Calculated properties

Crystal; Symmetry; System; Theory; Remark; Result
ZrC; Fm-3m; B migration by the interstitial mechanism, under 1 bar each of B2H6 and H2, as if the solution stayed dilute and no compound formed; RPBE + harmonic transition-state theory on rescaled r2SCAN geometries and vibrations; not checked against measurements; "log10 of the permeability in atoms/(m s) (100 °C) -10.6; log10 of the permeability in atoms/(m s) (400 °C) 6.4; log10 of the permeability in atoms/(m s) (800 °C) 14.4"
4H-SiC; -; defect pair of a H interstitial and a Be substitutional on Si (H_i–Be_Si), 4H polytype, charge 0, spin 1/2, on the quasi-cubic site of Si, about C1 symmetry, nucleus: Si with 4 C at 1.86 to 1.90 Å, 1.86 Å from the atom with the most spin; r2SCAN on HSE06 geometries; the isotropic part lacks core polarization; "isotropic ²⁹Si hyperfine coupling a 16.1 MHz; axial ²⁹Si hyperfine coupling b (A∥ = a + 2b) 0.32 MHz"
thermal ALD of Cu on Cu(111) from [Cu(Me-amd)]2, then O2, then H2; -; doses: 10 Pa for 2 s then 100 Pa for 10 s then 100 Pa for 10 s, with 5 s purges, Me-amd: N,N'-dimethylacetamidinate; a mean-field microkinetic model on r2SCAN+rVV10//rev-vdW-DF2 (worse than guessing on published processes); "this model missed its lab check; the precursor already loosens a ligand as it lands; the model has no sink for the precursor's carbon, so any that stays limits growth; saturation is unsure, as dense layers rebuild the surface; no growth of Cu, with solid CuO favoured; that may be false, as this functional puts deposition too far uphill"; net Cu growth per cycle (100 °C) 0.12 atoms/nm²
amorphous gallium zinc oxide with an atomic Ga:Zn ratio of 5:1; -; "O atom (bonded to 3 Ga; 3.00 Å from the defect) at an O vacancy (charge 0; the missing O was bonded to 3 Ga; nearest metals Ga at 1.5 Å, Ga at 1.6 Å, Ga at 2.2 Å, Ga at 3.1 Å and Zn at 3.5 Å)"; HSE06 on r2SCAN geometries; "such values missed their lab check; a learned potential made the glass"; quadrupole coupling C_Q of ¹⁷O 4.07 MHz
an extra F atom in amorphous Ru80P20; -; in one cell, at the highest saddle of the easiest endless path, with nearby atoms Ru 2.00, Ru 2.12, P 2.16 Å away; r2SCAN meta-GGA; a learned potential made the glass; "imaginary vibrational frequency of F in the fixed host (lowest of three modes) 94 cm⁻¹; vibrational frequency of F in the fixed host (middle of three modes) 298 cm⁻¹; vibrational frequency of F in the fixed host (highest of three modes) 482 cm⁻¹"
α-quartz GeO2; P3_121, no. 152; As interstitial (As_i), minimum-energy geometry along the jump path; DFT (PBEsol); "a rival form or path lies close; not checked against measurements"; "lowest principal value of the elastic dipole (positive if it expands the crystal) (charge -1, Fermi level at the valence band top) 4.8 eV; middle principal value of the elastic dipole (positive if it expands the crystal) (charge -1, Fermi level at the valence band top) 6.8 eV; highest principal value of the elastic dipole (positive if it expands the crystal) (charge -1, Fermi level at the valence band top) 12.6 eV"
MoSSe (Se-Mo-S upward) atop MoSSe (S-Mo-Se upward) in the stacking halfway from AbA BcB to AbA CaC; -; compressed along the stacking direction at 4 GPa, stacking written bottom first, anions in caps; r2SCAN+rVV10; not checked against measurements; "energy (enthalpy) relative to AbA BcB stacking 35.11 meV per unit cell; interlayer spacing between the facing atomic planes 3.040 Å"
RuAl; Pm-3m; H-O pair (interstitial H and interstitial O), CsCl type structure, 108-site supercell, 2.30 Å apart, sharing 1 host neighbour, H beside 2 Ru and 2 Al, O beside 2 Al and 2 Ru; RPBE on rescaled r2SCAN geometries; not checked against measurements; binding energy (positive if they attract) 0.027 eV
the reaction CH3CHCH* → CH3CCH* + H* on Ni/Si-terminated NiSi(010) (axes b < a < c); -; -; harmonic transition-state theory on rev-vdW-DF2; this method missed its lab check on barriers; "log10 of the forward rate constant in s⁻¹ (200 °C) 7.0; log10 of the forward rate constant in s⁻¹ (300 °C) 8.1; log10 of the forward rate constant in s⁻¹ (400 °C) 8.8; log10 of the backward rate constant in s⁻¹ (300 °C, per site at unit coverages) 6.0"
incoming H atom adsorbed on Ir(211) with 8.2 CH3 per nm² already on the surface; -; surface cell area 1.09 nm²; r2SCAN+rVV10//rev-vdW-DF2; the same calculation in rev-vdW-DF2 missed its lab check on clean surfaces; "formation energy (against H2(g)) -0.56 eV; change in adsorption energy from the clean surface (positive if weaker) 0.35 eV"
clean m-HfO2(001); -; "N atom (in C10H30N5Ta; bonded to 2 C and Ta, and to Hf of the surface; N-C 1.48 Å, N-Ta 2.70 Å, N-surface Hf 2.25 Å) of reacted Ta(NMe2)5 (split into C8H24N4Ta (on Hf and O) and C2H6N (on Hf)), 0.95 nm⁻² coverage"; HSE06 ΔSCF on r2SCAN+rVV10 geometries; "its lab check passed, but had no case like this; the surface is metastable, as it has a lower form; includes a rearrangement of the slab; other products may be lower"; core-level N 1s binding energy (from the vacuum level of the adsorbate-free surface, calibrated to one measured line) 402.97 eV
IrAl; Pm-3m, no. 221; Fe diffusion by exchange with a vacancy, on the Al sublattice, in a pair with one Al vacancy; r2SCAN meta-GGA; -; "Bader charge of Fe (at the transition state) 0.80 e; magnetic moment of Fe (at the transition state) 3.39 μB; relaxation volume (at the transition state) 1.1 Å³; shortest Fe-Ir distance (at the transition state) 2.35 Å"
C-type Y2O3; -; defect pair of an Y vacancy and a N substitutional on O (V_Y–N_O), charge -1, spin 1/2, on the Y site with 6 O at a mean 2.28 Å, about C1 symmetry, nucleus: Y with 5 O at 2.25 to 2.30 Å and 1 N at 2.41 Å, 2.41 Å from the atom with the most spin; PBEsol on HSE06 geometries; this charge is never the stable one; net spin on the atom (in its Voronoi cell) 0.009 electrons
wurtzite GaN; -; defect pair of a N vacancy and a Mn substitutional on Ga (V_N–Mn_Ga), charge +1, spin 2, about Cs symmetry, nucleus: Mn with 3 N at 1.92 to 1.93 Å, part of the defect and with the most spin; DD-PBE0 on HSE06 geometries; -; net spin on the atom (in its Voronoi cell) 3.805 electrons
amorphous In-Ga oxide (In:Ga = 1:2); -; "O atom (bonded to 2 In and 1 Ga; 2.85 Å from the defect) at an O vacancy holding one H (charge -1; as H on metal; the missing O was bonded to 2 In and 1 Ga; nearest metals In at 1.9 Å, In at 1.9 Å, Ga at 1.9 Å, In at 3.3 Å and Ga at 3.5 Å)"; LAK on r2SCAN geometries; "such values missed their lab check; a learned potential made the glass; metals trap two of the electrons, and in HSE06 such forms are almost never as stable as charge +1"; quadrupole coupling C_Q of ¹⁷O 5.69 MHz
vapor-phase ligand metathesis of TiH3F with BH3 giving TiH4 and BH2F; -; -; collision-limit rate theory on CCSD(T)//ωB97X-D3(BJ); "not checked against measurements; no saddle was found, and the real rate may be far lower; the pair may be trapped as a complex"; "log10 of an upper bound on the rate constant in cm³ molecule⁻¹ s⁻¹ (100 °C, high-pressure limit) -23.2; log10 of an upper bound on the rate constant in cm³ molecule⁻¹ s⁻¹ (200 °C, high-pressure limit) -20.2; log10 of an upper bound on the rate constant in cm³ molecule⁻¹ s⁻¹ (300 °C, high-pressure limit) -18.2; log10 of an upper bound on the rate constant in cm³ molecule⁻¹ s⁻¹ (400 °C, high-pressure limit) -16.9"